Calculated properties

r2SCAN gives NbVNi$_6$ (space group Pmm2, no. 25) an interband imaginary permittivity ε″ at 3 eV of 25 and an interband imaginary permittivity ε″ at 5 eV of 8.3.
r2SCAN gives La3PtCu3 (space group Imm2) an interband imaginary permittivity ε″ at 0.5 eV of 81, an interband imaginary permittivity ε″ at 0.75 eV of 57, an interband imaginary permittivity ε″ at 1 eV of 45, an interband imaginary permittivity ε″ at 1.25 eV of 28, an interband imaginary permittivity ε″ at 1.5 eV of 19 and an interband imaginary permittivity ε″ at 2 eV of 11.
r2SCAN predicts that La$_3$IrZn (space group Fmmm, no. 69) has a nearest-neighbour spacing d(Zn–Zn) of 2.45 Å and a shortest La–Ir distance of 3.06 Å.
r2SCAN predicts that VTc (space group Pm-3m) has a 3d-projected local density of states at the Fermi level per eV per vanadium atom of 0.34 and a 4d-projected local density of states at the Fermi level per eV per technetium atom of 0.17.
r2SCAN gives ScAgAl$_2$ (space group Pnma, no. 62) a formation energy per atom of -0.4 eV per atom.
r2SCAN predicts that CoPt$_4$Cu$_5$ (space group P$\bar{1}$, no. 2) has an average Co Bader charge of 0.62 e, an average Pt Bader charge of -0.53 e and an average Cu Bader charge of 0.30 e.
r2SCAN predicts that SrCu$_4$AsP$_2$ (space group P4/mmm, no. 123) has a stiffness matrix element C$_{11}$ of 181 GPa, a stiffness matrix element C$_{12}$ of 43.9 GPa, a stiffness matrix element C$_{13}$ of 77.1 GPa, a stiffness matrix element C$_{33}$ of 132 GPa, a stiffness matrix element C$_{44}$ of 53.9 GPa and a stiffness matrix element C$_{66}$ of 30.9 GPa.
r2SCAN predicts that Bi$_2$Ti$_2$O$_7$ (bismuth pyrotitanate) (space group C2/m, no. 12) has an average Bi Bader charge of 2.03 e, an average Ti Bader charge of 2.25 e and an average O Bader charge of -1.22 e.
r²SCAN+rVV10 predicts that Sr$_6$PoSe$_5$ (space group C2/m, no. 12) has a formation energy per atom of -2.3 eV per atom.
r2SCAN gives MnBe$_2$ (space group P6$_3$/mmc, no. 194) a 3d-projected local density of states at the Fermi level per eV per manganese atom of 0.40.
r2SCAN predicts that ZrTa4Mo5 (space group P4/mmm) has an interband imaginary permittivity ε″ at 0.5 eV of 80, an interband imaginary permittivity ε″ at 0.75 eV of 39, an interband imaginary permittivity ε″ at 1 eV of 32, an interband imaginary permittivity ε″ at 1.25 eV of 31, an interband imaginary permittivity ε″ at 1.5 eV of 17 and an interband imaginary permittivity ε″ at 2 eV of 16.
r²SCAN+rVV10 gives KNaPt(CN)$_4$·3H$_2$O (space group Cc, no. 9) a formation energy per atom of -0.6 eV per atom.